DFT results

Task: estimate the r2SCAN+U shifted to the HSE06 gap result for PbCdMn2F8 [Cmmm].
Answer: energy at which direct absorption first reaches 1 per micrometre 4.59 eV, computed absorption threshold measured from the band-gap energy 0.27 eV, energy at which direct absorption first reaches 10 per micrometre 5.56 eV, absorption coefficient at 589 nm from direct transitions 0.00 per μm and photovoltaic efficiency limit of a 0.5 μm film from direct optical transitions 0.0 %

Task: estimate the r2SCAN shifted to the HSE06 gap result for tetragonal strontium yttrium copper oxide Sr₂YCu₃O₆ [P4/mmm].
Answer: energy at which direct absorption first reaches 1 per micrometre 3.35 eV, computed absorption threshold measured from the band-gap energy 0.67 eV, energy at which direct absorption first reaches 10 per micrometre 3.72 eV, absorption coefficient at 589 nm from direct transitions 0.00 per μm and photovoltaic efficiency limit of a 0.5 μm film from direct optical transitions 1.5 %

Task: estimate the r2SCAN+U shifted to the HSE06 gap result for monoclinic zinc iron fluoride ZnFe₂F₆ [P2₁/c].
Answer: energy at which direct absorption first reaches 1 per micrometre 5.98 eV, computed absorption threshold measured from the band-gap energy 2.69 eV, energy at which direct absorption first reaches 10 per micrometre 6.43 eV, absorption coefficient at 589 nm from direct transitions 0.00 per μm and photovoltaic efficiency limit of a 0.5 μm film from direct optical transitions 0.0 %

Task: estimate the r2SCAN shifted to the HSE06 gap result for tetragonal lithium gadolinium scandium fluoride Li₂GdScF₈ [I4̄].
Answer: energy at which direct absorption first reaches 1 per micrometre 9.06 eV, computed absorption threshold measured from the band-gap energy 0.23 eV, energy at which direct absorption first reaches 10 per micrometre 9.20 eV, absorption coefficient at 589 nm from direct transitions 0.00 per μm and photovoltaic efficiency limit of a 0.5 μm film from direct optical transitions 0.0 %